Computed values

Calculations on TiCr2AlC2 (space group P63/mmc) with PET-OMat-S (machine-learned potential) yield a formation energy of -0.42 eV atom⁻¹. Calculations on D022-TiNi$_3$ with revTPSS (remark: doubtful: it includes the strain energy of another functional's geometry) yield a formation energy of -0.43 eV atom⁻¹. In the lab, TiNi3 (P63/mmc) shows a formation enthalpy of -138.8 kJ/mol, or -0.35964 eV/atom (298 K). Calculations on MgCdZn2Te4 (space group I-4m2) with BEEF-vdW (remark: doubtful: it includes the strain energy of another functional's geometry) yield a formation energy of -0.32 eV atom⁻¹. With r²SCAN+D3(BJ), we obtain for monoclinic MgV$_2$O$_2$F$_8$ (space group C2/m, monoclinic) a formation energy of -3.11 eV atom⁻¹. Calculations on orthorhombic SrAuSn$_2$ (space group Cmcm, orthorhombic) with optB88-vdW (remark: doubtful: it includes the strain energy of another functional's geometry) yield a formation energy of -0.59 eV atom⁻¹. Calculations on tetragonal Ti$_8$Ru$_3$Pd (space group P4/mmm, tetragonal) with DFT-LDA (remark: doubtful: it includes the strain energy of another functional's geometry) yield a formation energy of -0.51 eV atom⁻¹. Calculations on SrCuSF (space group P4/nmm) with SevenNet-0 (machine-learned potential) yield a formation energy of -2.06 eV atom⁻¹. Calculations on cubic Sr$_2$NCl (space group Fd-3m, cubic) with OFR2 (remark: doubtful: it includes the strain energy of another functional's geometry) yield a formation energy of -1.57 eV atom⁻¹. With DFT (r2SCAN), we obtain for cubic MgCoIrSn (space group F-43m, cubic) a formation energy of -0.23 eV atom⁻¹. Calculations on cubic MgMo$_5$S$_8$ (space group F-43m, cubic) with MACE-MPA-0 (machine-learned potential) yield a formation energy of -0.57 eV atom⁻¹. With DFT (PBEsol), we obtain for GaVO4 (space group Cmmm) a formation energy of -2.10 eV atom⁻¹. With DFT (PBEsol), we obtain for tetragonal HfNi$_8$ (space group I4/mmm, tetragonal) a formation energy of -0.19 eV atom⁻¹. Calculations on AuSnBi (space group R-3m) with rVV10 yield a formation energy of -0.07 eV atom⁻¹. Calculations on monoclinic Cd$_4$HgS$_4$Te (space group Cm, monoclinic) with DFT (PBEsol) yield a formation energy of -0.48 eV atom⁻¹. With SevenNet-0 (machine-learned potential), we obtain for hexagonal Hf$_2$Co$_3$Ge (space group P6$_3$/mmc, hexagonal) a formation energy of -0.55 eV atom⁻¹. Calculations on monoclinic BaSrPt$_2$Ga$_3$ (space group Cm, monoclinic) with PET-OMat-S (machine-learned potential) yield a formation energy of -0.70 eV atom⁻¹. Calculations on rhombohedral Cu$_5$Ge (space group R32, rhombohedral) with WC (remark: doubtful: it includes the strain energy of another functional's geometry) yield a formation energy of -0.02 eV atom⁻¹. Calculations on rhombohedral HgGaSbTe (space group R3m, rhombohedral) with DFT (r2SCAN) yield a formation energy of -0.21 eV atom⁻¹. With rSCAN, we obtain for rhombohedral CdGaPSe (space group R3m, rhombohedral) (remark: doubtful: it includes the strain energy of another functional's geometry) a formation energy of -0.54 eV atom⁻¹. Calculations on In2O6BrCl (space group R3m) with DFT (PBEsol) yield a formation energy of -0.23 eV atom⁻¹. With vdW-DF-cx, we obtain for tetragonal V$_2$ZrCo$_3$ (space group P4/mmm, tetragonal) (remark: doubtful: it includes the strain energy of another functional's geometry) a formation energy of -0.19 eV atom⁻¹. With hybrid DFT (HSE06), we obtain for rhombohedral Ga$_2$Al$_2$As$_3$Sb (space group R3m, rhombohedral) (remark: doubtful: it includes the strain energy of another functional's geometry) a formation energy of -0.44 eV atom⁻¹. Calculations on CaPbP2O8 (space group C2/c) with DFT (PBEsol) yield a formation energy of -2.22 eV atom⁻¹. With DFT (PBEsol), we obtain for tetragonal MgAg$_6$Al (space group P4/mmm, tetragonal) a formation energy of -0.13 eV atom⁻¹. Calculations on monoclinic Cu$_4$Ba$_2$SrCaBi$_4$ (space group C2/m, monoclinic) with SevenNet-0 (machine-learned potential) yield a formation energy of -0.55 eV atom⁻¹. With PET-OMat-S (machine-learned potential), we obtain for tetragonal ScCu$_2$GeP (space group I4mm, tetragonal) a formation energy of -0.45 eV atom⁻¹. Calculations on rhombohedral AgBiTe$_2$ (space group R3m, rhombohedral) with vdW-DF3-opt2 (remark: doubtful: it includes the strain energy of another functional's geometry) yield a formation energy of 0.05 eV atom⁻¹. Calculations on trigonal In$_2$B$_2$N$_3$As (space group P3m1, trigonal) with r²SCAN+rVV10 yield a formation energy of 0.04 eV atom⁻¹. With vdW-DF-cx, we obtain for hexagonal TlGaSSe (space group P6$_3$mc, hexagonal) (remark: doubtful: it includes the strain energy of another functional's geometry) a formation energy of -0.38 eV atom⁻¹. With PET-MAD-S 1.6+D3(BJ) (machine-learned potential), we obtain for MgAg2SnTe4 (space group Ama2) a formation energy of -0.36 eV atom⁻¹. With OFR2, we obtain for tetragonal Sr$_5$CaHg$_4$ (space group P4/mmm, tetragonal) (remark: doubtful: it includes the strain energy of another functional's geometry) a formation energy of -0.43 eV atom⁻¹. Calculations on Sn7Ge4C (space group P3m1) with DFT (r2SCAN) yield a formation energy of 0.40 eV atom⁻¹.